Mg9InSn2 (P4/mmm); PBEsol (remark: doubtful); D(E) averaged from about 0.4 eV below to about 0.4 eV above E_F: 0.362 states/eV per atom
Y2Lu2As2SbBi (P2/m, No. 10); PET-OMat-S (machine-learned potential); shear modulus (VRH average): 38.02 GPa; VRH-averaged elastic modulus E: 95.59 GPa; highest Γ-point phonon frequency of the simulation cell: 185.3 cm-1; ΔH_mix relative to Lu4As2SbBi (P2/m) and Y4As2SbBi (P2/m): 5.105 meV atom⁻¹; isotropic Poisson ratio (VRH): 0.257; longitudinal acoustic velocity (polycrystalline average): 3.863 km s⁻¹